Q: What does LAK on r²SCAN geometries give for a Ga atom (neighbours O at 1.79, 1.85, 1.87 and 1.89 Å; nearest metal Zn at 3.12 Å; 4.51 Å from the defect) at an O vacancy (charge +1; the missing O was bonded to 1 In, 1 Ga and 2 Zn; nearest metals Ga at 1.9 Å, In at 2.2 Å, Zn at 2.4 Å, Zn at 2.6 Å and Ga at 3.4 Å) in a-InGaZnO4 (cooling rate 270 K/ps) (remark: not checked against measurements; a learned potential made the glass; the isotropic part lacks core polarization; this form is never the stable one in HSE06)?
A: The ⁶⁹Ga Fermi-contact hyperfine constant is 56.5 MHz, the principal hyperfine parameter Aii(⁶⁹Ga), smallest by absolute value is 53.8 MHz, the intermediate-magnitude principal component of the gallium-69 hyperfine interaction is 53.9 MHz and the largest-magnitude principal component of the gallium-69 hyperfine interaction is 62.0 MHz.

Task: estimate the DFT-r2SCAN result for a Ga atom (neighbours O at 1.81, 1.87 and 1.92 Å; nearest metal Zn at 2.79 Å; 2.84 Å from the defect) with the most spin in its sphere at an O vacancy holding one H (charge 0; as H on metal; the missing O was bonded to 2 Ga and 1 Zn; nearest metals Zn at 1.8 Å, Ga at 1.9 Å, Zn at 2.5 Å, Ga at 2.8 Å and Ga at 3.3 Å) in amorphous gallium zinc oxide with an atomic Ga:Zn ratio of 1:1 (remark: not checked against measurements; a learned potential made the glass; this method's Ga and In couplings were 30 to 70% too small in two measured radicals; the isotropic part lacks core polarization; this form is never the stable one in HSE06).
Answer: ⁶⁹Ga Fermi-contact hyperfine constant 2621 MHz, principal hyperfine parameter Aii(⁶⁹Ga), smallest by absolute value 2546 MHz, intermediate-magnitude principal component of the gallium-69 hyperfine interaction 2548 MHz and largest-magnitude principal component of the gallium-69 hyperfine interaction 2768 MHz

Q: What does DFT-r2SCAN give for a Ga atom (neighbours O at 1.84, 1.88, 1.90, 2.09 and 2.10 Å; nearest metal Zn at 3.04 Å; 4.66 Å from the defect) at an O vacancy holding one H (charge 0; as H on metal; the missing O was bonded to 1 In and 2 Ga; nearest metals Ga at 1.6 Å, Ga at 1.9 Å, In at 2.5 Å, Zn at 3.3 Å and In at 3.5 Å) in amorphous mixed oxide of indium, gallium and zinc in the atomic proportions 1:3:2 (remark: not checked against measurements; a learned potential made the glass; it may ionize in a larger cell; this method's Ga and In couplings were 30 to 70% too small in two measured radicals; the isotropic part lacks core polarization; this form is never the stable one in HSE06)?
A: The ⁶⁹Ga Fermi-contact hyperfine constant is 92.6 MHz, the principal hyperfine parameter Aii(⁶⁹Ga), smallest by absolute value is 89.6 MHz, the intermediate-magnitude principal component of the gallium-69 hyperfine interaction is 89.9 MHz and the largest-magnitude principal component of the gallium-69 hyperfine interaction is 98.3 MHz.

Task: estimate the LAK on r²SCAN geometries result for a Ga atom (neighbours O at 1.84, 1.87 and 1.90 Å; nearest metal Ga at 3.07 Å; 1.71 Å from the defect) with the most spin in its sphere at an O vacancy holding one H (charge 0; as H on metal; the missing O was bonded to 3 Ga; nearest metals Ga at 1.7 Å, Ga at 1.9 Å, Ga at 2.5 Å, Ga at 3.3 Å and Ga at 3.3 Å) in amorphous form of Ga2O3 (remark: not checked against measurements; a learned potential made the glass; the isotropic part lacks core polarization; this form is never the stable one in HSE06).
Answer: ⁶⁹Ga Fermi-contact hyperfine constant 4187 MHz, principal hyperfine parameter Aii(⁶⁹Ga), smallest by absolute value 4096 MHz, intermediate-magnitude principal component of the gallium-69 hyperfine interaction 4097 MHz and largest-magnitude principal component of the gallium-69 hyperfine interaction 4367 MHz

Q: What does HSE06 on r²SCAN geometries give for a Ga atom (neighbours O at 1.83, 1.86, 1.87, 1.94 and 2.13 Å; nearest metal Ga at 2.91 Å; 5.11 Å from the defect) at an O vacancy (charge +1; the missing O was bonded to 3 Ga; nearest metals Ga at 1.9 Å, Ga at 2.1 Å, Ga at 2.4 Å, Ga at 2.4 Å and Ga at 3.2 Å) in amorphous gallium zinc oxide with an atomic Ga:Zn ratio of 5:1 (remark: not checked against measurements; a learned potential made the glass; this method's Ga and In couplings were 30 to 70% too small in two measured radicals; the isotropic part lacks core polarization; this form is never the stable one in HSE06)?
A: The ⁶⁹Ga Fermi-contact hyperfine constant is 29.9 MHz, the principal hyperfine parameter Aii(⁶⁹Ga), smallest by absolute value is 28.4 MHz, the intermediate-magnitude principal component of the gallium-69 hyperfine interaction is 28.9 MHz and the largest-magnitude principal component of the gallium-69 hyperfine interaction is 32.5 MHz.

Task: estimate the HSE06 on r²SCAN geometries result for a Ga atom (neighbours O at 1.80, 1.81 and 1.83 Å; nearest metal In at 2.79 Å; 1.89 Å from the defect) with the most spin in its sphere at an O vacancy (charge +1; the missing O was bonded to 1 In, 1 Ga and 1 Zn; nearest metals Ga at 1.9 Å, In at 2.1 Å, Zn at 2.1 Å, Zn at 3.4 Å and Ga at 3.5 Å) in amorphous In-Ga-Zn oxide (In:Ga:Zn = 1:2:1) (remark: not checked against measurements; a learned potential made the glass; this method's Ga and In couplings were 30 to 70% too small in two measured radicals; the isotropic part lacks core polarization; this form is never the stable one in HSE06).
Answer: ⁶⁹Ga Fermi-contact hyperfine constant 844 MHz, principal hyperfine parameter Aii(⁶⁹Ga), smallest by absolute value 794 MHz, intermediate-magnitude principal component of the gallium-69 hyperfine interaction 796 MHz and largest-magnitude principal component of the gallium-69 hyperfine interaction 941 MHz

Task: estimate the HSE06 on r²SCAN geometries result for a Ga atom (neighbours O at 1.83, 1.83, 1.84 and 1.88 Å; nearest metal Zn at 2.84 Å; 1.45 Å from the defect) at an O vacancy (charge +1; the missing O was bonded to 3 Ga; nearest metals Ga at 1.5 Å, Ga at 2.2 Å, Ga at 2.6 Å, Zn at 3.3 Å and Ga at 3.3 Å) in amorphous gallium zinc oxide with an atomic Ga:Zn ratio of 2:1 (remark: not checked against measurements; a learned potential made the glass; this method's Ga and In couplings were 30 to 70% too small in two measured radicals; the isotropic part lacks core polarization; this form is never the stable one in HSE06).
Answer: ⁶⁹Ga Fermi-contact hyperfine constant 43.1 MHz, principal hyperfine parameter Aii(⁶⁹Ga), smallest by absolute value 39.0 MHz, intermediate-magnitude principal component of the gallium-69 hyperfine interaction 39.5 MHz and largest-magnitude principal component of the gallium-69 hyperfine interaction 50.9 MHz

Task: estimate the HSE06 on r²SCAN geometries result for the metal with the most spin at an O vacancy holding one H (charge 0; with one electron trapped on metals) in amorphous indium gallium oxide with an atomic In:Ga ratio of 1:5 (remark: not checked against measurements; a learned potential made the glass; this method's Ga and In couplings were 30 to 70% too small in two measured radicals; the isotropic part lacks core polarization; such forms are almost never the stable ones; some sites may ionize in a larger cell).
Answer: isotropic ⁶⁹Ga hyperfine coupling (mean over 8 sites where that is Ga) 2733 MHz, isotropic ⁶⁹Ga hyperfine coupling (lowest of 8 sites where that is Ga) 1079 MHz, isotropic ⁶⁹Ga hyperfine coupling (highest of 8 sites where that is Ga) 4004 MHz and scatter (1σ) of the isotropic ⁶⁹Ga hyperfine coupling (over 8 sites where that is Ga) 1149 MHz